Calculated properties

gas-phase ion-pair dissociation e⁻ + MoOS → MoO⁺ + S⁻ + e⁻; r2SCAN-D4//ωB97X-D3(BJ) (remark: not checked against measurements; a ground state's spin is unsure); reaction threshold energy from thermochemistry at 0 K: 10.46 eV
gas-phase dissociative electron attachment e⁻ + Ru(CO)3(PMe3) → Ru(CO)2(PMe3)⁻ + CO; r2SCAN-D4//ωB97X-D3(BJ) (remark: not checked against measurements); reaction threshold energy from thermochemistry at 0 K: 0.89 eV
the gas-phase dissociative electron attachment e⁻ + Zr(NMe2)(OH)3 → Zr(OH)3 + NMe2⁻; PBE0-D3(BJ)//ωB97X-D3(BJ) (remark: not checked against measurements); reaction threshold energy from thermochemistry at 0 K: 3.15 eV
gas-phase ion-pair formation e⁻ + Si(tBu)Cl3 → SiCl3⁻ + tBu⁺ + e⁻; r2SCAN-D4//ωB97X-D3(BJ) (remark: not checked against measurements); reaction threshold energy from thermochemistry at 0 K: 7.32 eV
the gas-phase dissociative electron attachment e⁻ + TiCp(OMe)3 → TiCp(OMe)2 + OCH3⁻; B2GP-PLYP-D3(BJ)//ωB97X-D3(BJ) (remark: not checked against measurements); reaction threshold energy from thermochemistry at 0 K: 2.25 eV
the gas-phase ion-pair formation e⁻ + CoOI → CoO⁺ + I⁻ + e⁻; PBE0-D3(BJ)//ωB97X-D3(BJ) (remark: not checked against measurements); reaction threshold energy from thermochemistry at 0 K: 8.55 eV
gas-phase ion-pair formation e⁻ + ZrCl(NMe2) → Zr(NMe2)⁺ (rearranged) + Cl⁻ + e⁻; B2GP-PLYP-D3(BJ)//ωB97X-D3(BJ) (remark: not checked against measurements; a ground state's spin is unsure); reaction threshold energy from thermochemistry at 0 K: 7.41 eV
the gas-phase dissociative ionization e⁻ + SiCl2BrI → SiClBrI⁺ + Cl + 2 e⁻; r2SCAN-D4//ωB97X-D3(BJ) (remark: not checked against measurements); reaction threshold energy from thermochemistry at 0 K: 11.97 eV
the gas-phase dissociative ionization e⁻ + CuCl2 → CuCl + Cl⁺ + 2 e⁻; B2GP-PLYP-D3(BJ)//ωB97X-D3(BJ) (remark: not checked against measurements; the double hybrid and the other functionals disagree); reaction threshold energy from thermochemistry at 0 K: 14.72 eV
gas-phase dissociative ionization e⁻ + Sn(O)Me → SnO + CH3⁺ + 2 e⁻; B2GP-PLYP-D3(BJ)//ωB97X-D3(BJ) (remark: not checked against measurements); reaction threshold energy from thermochemistry at 0 K: 9.96 eV
the gas-phase dissociative electron attachment e⁻ + BMe2I → BMeI + CH3⁻; ωB97M-V//ωB97X-D3(BJ) (remark: not checked against measurements); reaction threshold energy from thermochemistry at 0 K: 4.48 eV
gas-phase dissociative electron attachment e⁻ + ZrCl2(NMe2) → ZrCl(NMe2)⁻ + Cl; PBE0-D3(BJ)//ωB97X-D3(BJ) (remark: not checked against measurements); reaction threshold energy from thermochemistry at 0 K: 4.67 eV
gas-phase DEA pathway of WCl3(OH) with WCl3⁻ as the ionic fragment and OH as the neutral fragment; CCSD(T)//ωB97X-D3(BJ) (remark: not checked against measurements); reaction threshold energy from thermochemistry at 0 K: 2.26 eV
the gas-phase dissociative ionization e⁻ + Ta(NEt)I3 → TaI3 + NEt⁺ (rearranged) + 2 e⁻; PBE0-D3(BJ)//ωB97X-D3(BJ) (remark: not checked against measurements; a ground state's spin is unsure); reaction threshold energy from thermochemistry at 0 K: 13.06 eV
neutral loss of NO on electron ionization of gaseous Rh(CO)(NO) (products: Rh(CO)⁺ + NO + 2 e⁻); r2SCAN-D4//ωB97X-D3(BJ) (remark: not checked against measurements); reaction threshold energy from thermochemistry at 0 K: 10.85 eV
the gas-phase dissociative ionization e⁻ + AsHMe2 → AsMe2 + H⁺ + 2 e⁻; r2SCAN-D4//ωB97X-D3(BJ) (remark: not checked against measurements); reaction threshold energy from thermochemistry at 0 K: 16.57 eV
gas-phase ion-pair formation e⁻ + Si(NH2)(OMe)3 → Si(OMe)3⁺ + NH2⁻ + e⁻; B2GP-PLYP-D3(BJ)//ωB97X-D3(BJ) (remark: not checked against measurements); reaction threshold energy from thermochemistry at 0 K: 10.20 eV
gas-phase dissociative ionization e⁻ + AlHMe2 → AlMe2⁺ + H + 2 e⁻; ωB97M-V//ωB97X-D3(BJ) (remark: not checked against measurements); reaction threshold energy from thermochemistry at 0 K: 9.69 eV
gas-phase dissociative ionization e⁻ + MoMe(CO)2 → MoMe(CO)⁺ + CO + 2 e⁻; B2GP-PLYP-D3(BJ)//ωB97X-D3(BJ) (remark: not checked against measurements); reaction threshold energy from thermochemistry at 0 K: 8.87 eV
the gas-phase dissociative electron attachment e⁻ + YO(OH) → Y(OH) + O⁻; B2GP-PLYP-D3(BJ)//ωB97X-D3(BJ) (remark: not checked against measurements); reaction threshold energy from thermochemistry at 0 K: 4.71 eV
e + IrO2I → O + IrOI+ + 2e (dissociative ionization, gas phase); PBE0-D3(BJ)//ωB97X-D3(BJ) (remark: not checked against measurements; a ground state's spin is unsure); reaction threshold energy from thermochemistry at 0 K: 14.26 eV
dissociative (e,2e) reaction of gas-phase WOS2 leading to neutral WOS and the S⁺ ion; B2GP-PLYP-D3(BJ)//ωB97X-D3(BJ) (remark: not checked against measurements; a ground state's spin is unsure); reaction threshold energy from thermochemistry at 0 K: 15.19 eV
gas-phase DEA channel CF3OCH3 + e⁻ → CF3OCH2⁻ (rearranged) + H, parent molecule: methyl trifluoromethyl ether; B2GP-PLYP-D3(BJ)//ωB97X-D3(BJ) (remark: not checked against measurements); reaction threshold energy from thermochemistry at 0 K: 2.00 eV
the gas-phase dissociative ionization e⁻ + Si(CH2SiMe3)(OMe)3 → Si(CH2SiMe3)(OMe)2 + OCH3⁺ (rearranged) + 2 e⁻; B2GP-PLYP-D3(BJ)//ωB97X-D3(BJ) (remark: not checked against measurements); reaction threshold energy from thermochemistry at 0 K: 12.39 eV